First-principles data

With PBEsol, we obtain for the (10-11) surface of Y2C electride (R-3m) (12.2 Å film) a DOS within ~0.2 eV of EF of 0.987 states/eV per atom. Calculations on RuNi₈ intermetallic (I4/mmm) with HSE06 yield an average volume per atom of 11.6 Å^3/atom. Calculations on a substitutional Se impurity at the Te site in sulvanite-type copper tantalum telluride (1 in 16) with PET-MAD-S 1.6 (machine-learned potential) yield a substitution energy E_sub of -0.51 eV. Calculations on FePd₈Ni₂ intermetallic (C2/m) with EAM (force field) yield an elastic Debye temperature θD of 302.8 K. Calculations on a neutral Se vacancy defect (next to 3 Co) in CoO₂Se₂Sr₂Zn (Cm) (32-atom cell, from the pure elements) with r2SCAN (remark: doubtful: the cell, or its vacuum, may be too small for this result) yield an energy of formation of 4.33 eV. Calculations on the (10-11) surface of Co3Cu2 (R-3m) (6.4 Å film) with optB88-vdW yield a magnetic moment per atom of 0.99 μB/atom. With PBEsol, we obtain for Fe₂NiPt intermetallic (P4/mmm) a magnetic moment per atom of 1.60 μB/atom. Calculations on MgPt₂Zn₂Ga₂ intermetallic (R-3m) with SevenNet-0 (machine-learned potential) (remark: without LO-TO splitting) yield a highest phonon wavenumber at q = 0 (without LO–TO splitting) of 233 1/cm. With vdW-DF3-opt2, we obtain for the (100) surface of Ti₇Rh intermetallic (Immm) (6.1 Å film) (remark: doubtful: it includes the strain energy of another functional's geometry) a surface formation energy of 2.19 J/m^2. With PBEsol, we obtain for AgB₂C₈CuN₈ (F-43m) an average volume per atom of 16.9 Å^3/atom. With PBEsol, we obtain for AlB2-type yttrium disilicide(10-11) (10.4 Å film) a work function Φ of 4.05 eV. When YSi2 (phase not stated) is measured, the work function is 3.26 eV. With r2SCAN, we obtain for ordered AgCl₀.₅Br₀.₅(010) (Fmm2) (11.8 Å film) an electron affinity χ of 4.26 eV. Calculations on a substitutional Y impurity at the Sc site (12-fold site) in scandium zinc telluride Sc₆ZnTe₂ (P-62m) (1 in 18) with r²SCAN+SOC (remark: doubtful: it includes the strain energy of another functional's geometry) yield a substitution energy E_sub of 0.32 eV. With HSE06, we obtain for the scandium nickel silicide Sc₂Ni₂Si (Immm) a DOS within ~0.4 eV of EF of 0.469 states/eV per atom. Calculations on the (100) surface of SrScPt₂Zn intermetallic (I-4m2) (8.3 Å film) with PBEsol yield a DOS within ~0.2 eV of EF of 0.448 states/eV per atom. With PBEsol, we obtain for the (100) surface of cesium gold bromide Cs₂AuBr₇ (I4/mmm) (11.9 Å film) a surface formation energy of 0.10 J/m^2. Calculations on the (11-20) surface of SrLaAg2Ge2 (P-3m1) (6.8 Å film) with r2SCAN yield an average nearest-neighbor distance ⟨dNN⟩ of 2.771 angstrom, a slab thickness d between the centres of the outermost atoms of 4.699 angstrom and a minimum interatomic distance of 2.557 angstrom. Calculations on a neutral Ta vacancy defect (next to 5 As, 3 P and 3 Ta) in As₄MoP₄Ta₃ (Cm) (36-atom cell) with r2SCAN yield a DOS within ~0.4 eV of EF of 0.317 states/eV per atom. With HSE06, we obtain for a neutral Se vacancy defect in Cd₄MnSe₄Te (I-4) (30-atom cell) a calculated max. energy gap near EF of 1.976 eV, a calculated HOMO-LUMO gap of 1.976 eV, a total magnetization of the cell of 15 μ_B and a largest on-site spin moment of 4.590 μ_B. Calculations on Cr substituting for V in a sheet of HfZrVS6 (1 in 4) with HSE06 (remark: doubtful: this k-mesh is coarse for a metal) yield a work function Φ of 6.96 eV. With r²SCAN+rVV10, we obtain for a substitutional Cd impurity at the In site (4-fold site) in Pd₃In₇ intermetallic (Im-3m) (1 in 28) (remark: doubtful) a DOS within ~0.4 eV of EF of 0.242 states/eV per atom. Calculations on neutral interstitial Au in gold tin antimonide AuSnSb (F-43m) (24-atom cell) with PBEsol yield a DOS within ~0.4 eV of EF of 0.373 states/eV per atom. With r2SCAN, we obtain for the (11-20) surface of Mg4Pt2PdAg (R-3m) (4.5 Å film) a surface formation energy of 1.14 J/m^2. Calculations on a neutral O interstitial defect in EuFe₄Al₈ intermetallic (I4/mmm) (26-atom cell, from the pure elements) with r2SCAN (remark: doubtful: a label or description may not fit the structure that was computed) yield an energy of formation of -2.29 eV.